DFT results

According to r²SCAN, the (0001) surface of η-TiNi3 (P63/mmc) (14.4 Å film) has a N(E) within ~0.2 eV of EF of 0.613 states/eV per atom. At the r²SCAN level, SrPd2Al(10-10) (P63/mmc) (7.5 Å film) shows a N(E) within ~0.2 eV of EF of 0.454 states/eV per atom. According to GGA-PBEsol, SrAg2Zn2 (P4/nmm) has a N(E) within ~0.2 eV of EF of 0.492 states/eV per atom. According to HSEsol, TiV3(001) (Cmcm) (4.2 Å film) has a N(E) within ~0.2 eV of EF of 0.566 states/eV per atom. At the GGA-PBEsol level, BaAg2Sb2 (P4/nmm) shows a N(E) within ~0.2 eV of EF of 0.330 states/eV per atom, an isotropic shear modulus μ (Hill approximation) of 19.74 GPa, an isotropic Young's modulus in the Voigt–Reuss–Hill (VRH) scheme of 53.44 GPa, a c11 of 83.07 GPa, a c12 of 41.47 GPa and a c13 of 55.08 GPa. According to GGA-PBEsol, Ba3Pd2Ge4(110) (C2/m) (15.9 Å film) has a N(E) within ~0.2 eV of EF of 0.605 states/eV per atom. According to GGA-PBEsol, NiGe2 (Fm-3m) has a N(E) within ~0.2 eV of EF of 0.365 states/eV per atom, a mean Fermi velocity ⟨vF⟩ of 7.940 10⁵ m/s, an isotropic shear modulus μ (Hill approximation) of 35.55 GPa, an isotropic Young's modulus in the Voigt–Reuss–Hill (VRH) scheme of 97.50 GPa, a c11 of 170.9 GPa and a c12 of 103.6 GPa. According to vdW-DF-C09, an ultrathin sheet of NbW3S7Se (Cm) (1 layer) has a N(E) within ~0.2 eV of EF of 0.284 states/eV per atom. According to MGGAC, MgAu2Ga(10-10) (P63/mmc) (3.8 Å film) (remark: doubtful) has a N(E) within ~0.2 eV of EF of 0.322 states/eV per atom. At the r²SCAN level, CrRh3(311) (Pm-3m) (6.8 Å film) shows a N(E) within ~0.2 eV of EF of 1.227 states/eV per atom, a DOS spin polarization near EF of 24.70 % and a largest local magnetic moment (spin contribution) of 3.389 Bohr magnetons. According to r2SCAN+SOC, an ultrathin sheet of Sc2PTe2 (R-3m) (2 layers) has a N(E) within ~0.2 eV of EF of 0.460 states/eV per atom. At the GGA-PBEsol level, BaCuBi(100) (I41md) (9.4 Å film) shows a N(E) within ~0.2 eV of EF of 0.408 states/eV per atom. At the GGA-PBEsol level, La5Ag4(010) (C2/m) (4.0 Å film) shows a N(E) within ~0.2 eV of EF of 1.439 states/eV per atom. At the r²SCAN level, Ti3V2C5(010) (C2/m) (8.4 Å film) shows a N(E) within ~0.2 eV of EF of 0.258 states/eV per atom. At the HSEsol level, Zr3Fe(100) (Cmcm) (4.9 Å film) shows a N(E) within ~0.2 eV of EF of 0.492 states/eV per atom, a DOS spin polarization near EF of -33.05 % and a largest local magnetic moment (spin contribution) of 2.707 Bohr magnetons. According to HSE, YSc3Ni4(10-10) (R-3m) (5.1 Å film) has a N(E) within ~0.2 eV of EF of 0.561 states/eV per atom. According to r2SCAN+rVV10, Hf5Ru4Ni (P4/mmm) has a N(E) within ~0.2 eV of EF of 0.566 states/eV per atom. At the GGA-PBEsol level, the (110) surface of IrRhZnGa (F-43m) (6.3 Å film) shows a N(E) within ~0.2 eV of EF of 0.577 states/eV per atom. According to DFT-LDA, the (001) surface of CrRu2 (C2/m) (12.0 Å film) has a N(E) within ~0.2 eV of EF of 1.177 states/eV per atom, a DOS spin polarization near EF of 4.82 % and a largest local magnetic moment (spin contribution) of 1.534 Bohr magnetons. According to r²SCAN, Ta3TiC4(11-20) (R-3m) (4.7 Å film) has a N(E) within ~0.2 eV of EF of 0.513 states/eV per atom. According to GGA-PBEsol, Sc4IrCu2Al(10-10) (R-3m) (6.6 Å film) has a N(E) within ~0.2 eV of EF of 0.725 states/eV per atom. According to r2SCAN+SOC, LaAg4Al2 (I4/mmm) has a N(E) within ~0.2 eV of EF of 0.387 states/eV per atom. According to optB86b-vdW, MgLaPd2Ge2(10-10) (P-3m1) (15.0 Å film) has a N(E) within ~0.2 eV of EF of 0.583 states/eV per atom. According to GGA-PBEsol, Ti4VFe5 (P4/mmm) has a N(E) within ~0.2 eV of EF of 0.614 states/eV per atom, a DOS spin polarization near EF of 36.17 %, an isotropic shear modulus μ (Hill approximation) of 93.27 GPa, an isotropic Young's modulus in the Voigt–Reuss–Hill (VRH) scheme of 244.5 GPa, a c11 of 383.3 GPa and a c12 of 130.7 GPa. According to BEEF-vdW, Zr8Au(100) (I4/mmm) (9.6 Å film) has a N(E) within ~0.2 eV of EF of 1.387 states/eV per atom. According to DFT-LDA, Mg3ZrCu4(10-10) (R-3m) (3.8 Å film) has a N(E) within ~0.2 eV of EF of 0.707 states/eV per atom. According to optPBE-vdW, Ba4Mg5Y (P4/mmm) has a N(E) within ~0.2 eV of EF of 0.884 states/eV per atom. At the r²SCAN level, Sc4O (Cmce) shows a N(E) within ~0.2 eV of EF of 1.517 states/eV per atom. According to r²SCAN, the (010) surface of Au6In3Sb2 (P21/c) (11.3 Å film) (remark: doubtful) has a N(E) within ~0.2 eV of EF of 0.298 states/eV per atom. According to WC, CsCl-type TmAu has a N(E) within ~0.2 eV of EF of 4.163 states/eV per atom, a mean Fermi velocity ⟨vF⟩ of 1.090 10⁵ m/s, a DOS spin polarization near EF of -85.08 % and a largest local magnetic moment (spin contribution) of 1.355 Bohr magnetons. According to HSE, the (10-10) surface of Pd6Ge2Sb (P-62m) (18.5 Å film) has a N(E) within ~0.2 eV of EF of 0.161 states/eV per atom. At the r²SCAN level, the (110) surface of Pt3Ag2 (I4/mmm) (5.9 Å film) shows a N(E) within ~0.2 eV of EF of 1.019 states/eV per atom.